Calculated properties

* HfO₂/SiO₂ (IL)/Si(001), interstitial O (charge 0; 1.4 Å into the amorphous SiO2 from the Si/SiO2 interface at the channel's upper face; nearest its centre are O at 0.0 Å, Si at 1.6 Å and Si at 1.6 Å) in a stack: PBEsol on HSE06 geometries (remark: atoms' shifts narrowly missed their lab check; one small model of the interface; atoms move off their sites) defect-induced initial-state Si 2p CLS of a single atom at 3.4 Å from the centre of the defect -0.02 eV, defect-induced initial-state Si 2p CLS of a single atom at 3.6 Å from the centre of the defect 0.01 eV, defect-induced initial-state Si 2p CLS of a single atom at 3.9 Å from the centre of the defect -0.04 eV, defect-induced initial-state O 1s CLS of a single atom at 4.1 Å from the centre of the defect 0.00 eV, initial-state ΔBE(Si 2p) due to the defect (single atom, 3rd highest ΔBE of 3 site types 4.2 Å from defect center) -0.09 eV, defect-induced ΔE_B(Si 2p) (initial state, one atom 4.2 Å from the defect center, 2nd highest of 3 distinct values there) 0.04 eV
* SiO₂ on the (001) surface of Si₀.₇₅Ge₀.₂₅ constrained in plane to the silicon lattice, Ge vacancy (charge -1; spin moment 1 μB; 7.7 Å into the Si0.75Ge0.25 from the interface; nearest its centre are Si at 1.6 Å, Ge at 2.0 Å and Si at 2.0 Å) in a stack: PBEsol on HSE06 geometries (remark: atoms' shifts narrowly missed their lab check; one small model of the interface; the alloy is an ordered stand-in) defect-induced initial-state Si 2p CLS of a single atom at 3.7 Å from the centre of the defect -0.18 eV, defect-induced Si 2p XPS binding energy shift in the initial-state approximation, averaged over the 2 atoms forming the lower-valued of 2 sets located 3.8 Å from the center of the defect -0.43 eV, defect-induced initial-state Si 2p binding-energy shift for one atom 3.8 Å from the defect center (higher-valued of 2 site types at that distance) -0.28 eV, initial-state ΔBE(Si 2p) due to the defect (single atom, 3rd highest ΔBE of 3 site types 3.9 Å from defect center) -0.41 eV, defect-induced initial-state Si 2p core-level shift averaged over 2 atoms at 3.9 Å from the defect centre, 2nd highest of the 3 groups at that distance -0.33 eV, initial-state Si 2p BE shift due to the defect for the atom with the highest of 3 distinct values 3.9 Å from its center -0.20 eV
* SiO2 on the polar faces of GaN, O vacancy with added H (charge -1; 0.9 Å into the amorphous SiO2 from the interface at the Ga face (0001) of GaN; nearest its centre are H at 0.0 Å, Ga at 1.5 Å and O at 2.5 Å) in a stack: PBEsol on HSE06 geometries (remark: atoms' shifts narrowly missed their lab check; one small model of the interface; atoms move off their sites) defect-induced initial-state Si 2p binding-energy shift for one atom 2.9 Å from the defect center (higher-valued of 2 site types at that distance) -0.30 eV, defect-induced initial-state N 1s CLS of a single atom at 3.0 Å from the centre of the defect -0.54 eV, mean defect-induced chemical shift of the oxygen 1s binding energy (initial state, 2 atoms at 3.4 Å from the defect centre) -0.39 eV, defect-induced Ga 2p core-level binding energy shift (initial-state approximation, single atom at 3.5 Å from the defect centre, lower-valued of 2 groups there) -1.01 eV, defect-induced initial-state Ga 2p binding-energy shift for one atom 3.5 Å from the defect center (higher-valued of 2 site types at that distance) -0.50 eV, defect-induced initial-state O 1s CLS of a single atom at 3.6 Å from the centre of the defect -0.32 eV
* SiO₂/Si(110), interstitial H (charge -1; 2.6 Å into the Si from the interface; nearest its centre are H at 0.0 Å, Si at 1.7 Å and Si at 2.4 Å) in a stack: PBEsol on HSE06 geometries (remark: atoms' shifts narrowly missed their lab check; one small model of the interface) defect-induced initial-state Si 2p CLS of a single atom at 1.7 Å from the centre of the defect -0.84 eV, defect-induced initial-state Si 2p CLS of a single atom at 2.4 Å from the centre of the defect -0.43 eV, defect-induced Si 2p core-level binding energy shift (initial-state approximation, single atom at 2.5 Å from the defect centre, lower-valued of 2 groups there) -0.54 eV, defect-induced initial-state Si 2p binding-energy shift for one atom 2.5 Å from the defect center (higher-valued of 2 site types at that distance) -0.37 eV, defect-induced Si 2p XPS binding energy shift in the initial-state approximation, averaged over the 2 atoms forming the lower-valued of 2 sets located 2.6 Å from the center of the defect -0.55 eV, defect-induced initial-state Si 2p binding-energy shift for one atom 2.6 Å from the defect center (higher-valued of 2 site types at that distance) -0.40 eV
* HfO₂/Si(001), O vacancy with added 2 H (charge 0; at the interface; nearest its centre are Si at 1.2 Å, H at 1.5 Å and O at 1.5 Å) in a stack: PBEsol on HSE06 geometries (remark: atoms' shifts narrowly missed their lab check; one small model of the interface) defect-induced initial-state Si 2p CLS of a single atom at 1.2 Å from the centre of the defect -0.43 eV, defect-induced initial-state O 1s CLS of a single atom at 1.5 Å from the centre of the defect 0.17 eV, defect-induced initial-state Si 2p CLS of a single atom at 2.7 Å from the centre of the defect 0.04 eV, defect-induced initial-state Si 2p CLS of a single atom at 2.8 Å from the centre of the defect 0.06 eV, defect-induced initial-state Si 2p CLS of a single atom at 2.9 Å from the centre of the defect -0.44 eV, defect-induced initial-state Hf 4f CLS of a single atom at 3.1 Å from the centre of the defect -0.11 eV
* monoclinic HfO2(001) on amorphous SiO2, interstitial H (charge -1; 4.7 Å into the amorphous SiO2 from the interface; nearest its centre are H at 0.0 Å, Si at 1.5 Å and O at 2.2 Å) in a stack: PBEsol on HSE06 geometries (remark: atoms' shifts narrowly missed their lab check; one small model of the interface) defect-induced initial-state Si 2p CLS of a single atom at 1.5 Å from the centre of the defect -1.87 eV, defect-induced initial-state O 1s CLS of a single atom at 2.2 Å from the centre of the defect -2.35 eV, defect-induced initial-state O 1s CLS of a single atom at 2.3 Å from the centre of the defect -2.31 eV, defect-induced initial-state O 1s CLS of a single atom at 2.6 Å from the centre of the defect -0.56 eV, defect-induced initial-state O 1s CLS of a single atom at 2.7 Å from the centre of the defect -0.52 eV, defect-induced O 1s core-level binding energy shift (initial-state approximation, single atom at 2.8 Å from the defect centre, lower-valued of 2 groups there) -1.67 eV
* ZrO₂/SiO₂ (IL)/Si(001), interstitial H (charge +1; 0.9 Å into the Si from the Si/SiO2 interface at the channel's upper face; nearest its centre are H at 0.0 Å, Si at 1.6 Å and Si at 1.6 Å) in a stack: PBEsol on HSE06 geometries (remark: atoms' shifts narrowly missed their lab check; one small model of the interface) defect-induced initial-state Si 2p binding-energy shift for one atom 4.0 Å from the defect center (higher-valued of 2 site types at that distance) 0.34 eV, defect-induced initial-state Si 2p CLS of a single atom at 4.1 Å from the centre of the defect 0.29 eV
* SiO2 on 4H-SiC(1-100), O vacancy (charge +2; 2.6 Å into the amorphous SiO2 from the interface; nearest its centre are Si at 2.0 Å, Si at 2.1 Å and O at 2.1 Å) in a stack: PBEsol on HSE06 geometries (remark: atoms' shifts narrowly missed their lab check; one small model of the interface) defect-induced initial-state Si 2p CLS of a single atom at 2.0 Å from the centre of the defect 2.11 eV, defect-induced initial-state Si 2p CLS of a single atom at 2.1 Å from the centre of the defect 2.74 eV, defect-induced initial-state O 1s CLS of a single atom at 2.1 Å from the centre of the defect 2.61 eV, defect-induced initial-state O 1s CLS of a single atom at 2.2 Å from the centre of the defect 2.26 eV, defect-induced initial-state O 1s CLS of a single atom at 2.4 Å from the centre of the defect 2.52 eV, defect-induced initial-state O 1s CLS of a single atom at 2.7 Å from the centre of the defect 1.92 eV